First-principles data

Q: What does DFT-r2SCAN give for the (101) surface of Hf2Cu2Ga (P4/mbm) (13.2 Å film)?
A: The mean nearest-neighbour distance is 2.523 Å, the slab thickness d between the centres of the outermost atoms is 12.31 Å and the min. internuclear distance is 2.355 Å.

Task: estimate the DFT-r2SCAN result for a trigonal CoScCs2Br6(10-10) slab (P-3m1) (film thickness 19.7 Å).
Answer: mean nearest-neighbour distance 2.869 Å, slab thickness d between the centres of the outermost atoms 17.66 Å and min. internuclear distance 2.605 Å

Q: What does DFT-HSE06 give for an α-Ga2O3(11-20) slab (film thickness 5.0 Å)?
A: The mean nearest-neighbour distance is 1.873 Å, the slab thickness d between the centres of the outermost atoms is 4.323 Å and the min. internuclear distance is 1.802 Å.

Task: estimate the DFT-r2SCAN result for a monoclinic NiPt2Mg8(110) slab (C2/m) (film thickness 12.8 Å).
Answer: mean nearest-neighbour distance 2.615 Å, slab thickness d between the centres of the outermost atoms 12.19 Å and min. internuclear distance 2.568 Å

Task: estimate the DFT-r2SCAN result for a rhombohedral BiYLaTe(11-20) slab (R3m) (film thickness 6.7 Å).
Answer: mean nearest-neighbour distance 3.089 Å, slab thickness d between the centres of the outermost atoms 4.943 Å and min. internuclear distance 2.961 Å

Task: estimate the DFT-HSE06 result for an orthorhombic ordered Hg0.5Zn0.5Te(100) slab (Pmn21) (film thickness 8.9 Å).
Answer: mean nearest-neighbour distance 2.661 Å, slab thickness d between the centres of the outermost atoms 7.365 Å and min. internuclear distance 2.603 Å

Task: estimate the DFT-r2SCAN result for a hexagonal InZr4SiC2(11-20) slab (P-6m2) (film thickness 6.6 Å).
Answer: mean nearest-neighbour distance 2.296 Å, slab thickness d between the centres of the outermost atoms 4.971 Å and min. internuclear distance 2.138 Å

Q: What does DFT-r2SCAN give for the (110) surface of Tl2GeF6 (Fm-3m) (12.0 Å film)?
A: The mean nearest-neighbour distance is 2.054 Å, the slab thickness d between the centres of the outermost atoms is 11.36 Å and the min. internuclear distance is 1.794 Å.

Q: What does DFT-PBEsol give for a (10-10) film of Zn2Ni2Ge (roughly 14 angstroms thick, using the ordered phase's crystallographic axes, outermost nickel atoms replaced by cobalt)?
A: The mean nearest-neighbour distance is 2.376 Å, the thickness t measured between outermost atomic centres is 12.27 Å and the dNN between a substituted site and the rest of the film is 2.232 Å.

Q: What does DFT-PBEsol give for a (100) film of In6Y (≈10 Å thick, In → Ga substitution at the outermost In sites)?
A: The mean nearest-neighbour distance is 2.832 Å, the thickness t measured between outermost atomic centres is 7.772 Å and the dNN between a substituted site and the rest of the film is 2.785 Å.

Q: What does DFT-PBEsol give for a (001) film of La5RuTe4 (about 10 Å thick (on the ordered crystal's own axes), with Ti for the outermost Ru)?
A: The mean nearest-neighbour distance is 3.018 Å, the thickness t measured between outermost atomic centres is 6.678 Å and the dNN between a substituted site and the rest of the film is 3.006 Å.

Task: estimate the r2SCAN+rVV10 result for a sheet of GeI2 (P63mc) (1 layer).
Answer: mean nearest-neighbour distance 3.002 Å, thickness t measured between outermost atomic centres 3.499 Å and unit-cell edge length a 4.225 Å

Task: estimate the DFT-r2SCAN result for a tetragonal Zn3Pd(100) slab (I4/mmm) (film thickness 5.5 Å).
Answer: mean nearest-neighbour distance 2.604 Å, slab thickness d between the centres of the outermost atoms 3.743 Å and min. internuclear distance 2.528 Å

Q: What does DFT-r2SCAN give for the (100) surface of AgCuAl2Se4 (I-42m) (8.4 Å film)?
A: The mean nearest-neighbour distance is 2.357 Å, the slab thickness d between the centres of the outermost atoms is 8.802 Å and the min. internuclear distance is 2.208 Å.

Q: What does DFT-r2SCAN give for an orthorhombic SnPd5(110) slab (Cmme) (film thickness 4.5 Å)?
A: The mean nearest-neighbour distance is 2.747 Å, the slab thickness d between the centres of the outermost atoms is 2.341 Å and the min. internuclear distance is 2.714 Å.

Q: What does DFT-r2SCAN give for a rhombohedral InCuPd2Sc4(10-10) slab (R-3m) (film thickness 4.1 Å)?
A: The mean nearest-neighbour distance is 2.655 Å, the slab thickness d between the centres of the outermost atoms is 3.324 Å and the min. internuclear distance is 2.495 Å.

Q: What does DFT-r2SCAN give for the (10-10) surface of Mg3Y3PtSi2 (P-62m) (12.4 Å film)?
A: The mean nearest-neighbour distance is 2.807 Å, the slab thickness d between the centres of the outermost atoms is 11.18 Å and the min. internuclear distance is 2.691 Å.

Q: What does DFT-r2SCAN give for a rhombohedral Ga2InB2Sb5(11-20) slab (R3m) (film thickness 8.2 Å)?
A: The mean nearest-neighbour distance is 2.431 Å, the slab thickness d between the centres of the outermost atoms is 7.534 Å and the min. internuclear distance is 2.246 Å.

Q: What does DFT-r2SCAN give for an orthorhombic CdBa2P2(100) slab (Cmc21) (film thickness 6.7 Å)?
A: The mean nearest-neighbour distance is 2.776 Å, the slab thickness d between the centres of the outermost atoms is 6.179 Å and the min. internuclear distance is 2.458 Å.

Q: What does DFT-HSE06 give for a monoclinic LaBrI2(001) slab (P21/m) (film thickness 22.5 Å)?
A: The mean nearest-neighbour distance is 3.195 Å, the slab thickness d between the centres of the outermost atoms is 21.84 Å and the min. internuclear distance is 3.075 Å.

Q: What does r2SCAN+rVV10 give for a sheet of CoSbS3 (C2/m) (1 layer)?
A: The mean nearest-neighbour distance is 2.315 Å, the thickness t measured between outermost atomic centres is 2.935 Å and the unit-cell edge length a is 6.113 Å.

Q: What does DFT-r2SCAN give for a hexagonal CdO(10-10) slab (P63/m) (film thickness 12.3 Å)?
A: The mean nearest-neighbour distance is 2.135 Å, the slab thickness d between the centres of the outermost atoms is 9.461 Å and the min. internuclear distance is 2.081 Å.

Task: estimate the DFT-PBEsol result for a (001) film of Pb3S2Br2 (roughly 8 angstroms thick, using the ordered phase's crystallographic axes, outermost bromine atoms replaced by iodine).
Answer: mean nearest-neighbour distance 2.861 Å, thickness t measured between outermost atomic centres 5.978 Å and dNN between a substituted site and the rest of the film 3.184 Å

Q: What does DFT-r2SCAN give for a cubic RhLaBa2O6(110) slab (Fm-3m) (film thickness 6.0 Å)?
A: The mean nearest-neighbour distance is 2.134 Å, the slab thickness d between the centres of the outermost atoms is 4.799 Å and the min. internuclear distance is 1.829 Å.

Task: estimate the DFT-PBEsol result for a (001) film of Al12Cr (≈8 Å thick, Al → Si substitution at the outermost Al sites).
Answer: mean nearest-neighbour distance 2.510 Å, thickness t measured between outermost atomic centres 6.470 Å and dNN between a substituted site and the rest of the film 2.332 Å

Task: estimate the DFT-r2SCAN result for an orthorhombic AlMg5Ca6(100) slab (Immm) (film thickness 8.2 Å).
Answer: mean nearest-neighbour distance 3.282 Å, slab thickness d between the centres of the outermost atoms 5.677 Å and min. internuclear distance 3.169 Å

Task: estimate the HSE06+D3 result for a sheet of monoclinic CoAsO4 (C2/m) (2-layer stack).
Answer: mean nearest-neighbour distance 1.837 Å, thickness t measured between outermost atomic centres 6.615 Å and avg. interlayer spacing 4.669 Å

Q: What does DFT-r2SCAN give for a tetragonal Fe2CeP2(100) slab (I4/mmm) (film thickness 7.6 Å)?
A: The mean nearest-neighbour distance is 2.313 Å, the slab thickness d between the centres of the outermost atoms is 5.974 Å and the min. internuclear distance is 2.138 Å.

Task: estimate the DFT-r2SCAN result for the (110) surface of Y2RuNi (Fm-3m) (9.5 Å film).
Answer: mean nearest-neighbour distance 2.803 Å, slab thickness d between the centres of the outermost atoms 7.319 Å and min. internuclear distance 2.733 Å

Q: What does DFT-PBEsol give for a trigonal PtCo2Fe3(10-10) slab (P-3m1) (film thickness 14.0 Å)?
A: The mean nearest-neighbour distance is 2.386 Å, the slab thickness d between the centres of the outermost atoms is 12.53 Å and the min. internuclear distance is 2.251 Å.

Task: estimate the DFT-HSE06 result for the (100) surface of Ba2SrB2O6 (C2/m) (8.5 Å film).
Answer: mean nearest-neighbour distance 1.717 Å, slab thickness d between the centres of the outermost atoms 8.010 Å and min. internuclear distance 1.345 Å

Q: What does DFT-r2SCAN give for the (11-20) surface of Ti3VC2Sb2 (P3m1) (4.8 Å film)?
A: The mean nearest-neighbour distance is 2.198 Å, the slab thickness d between the centres of the outermost atoms is 4.073 Å and the min. internuclear distance is 1.944 Å.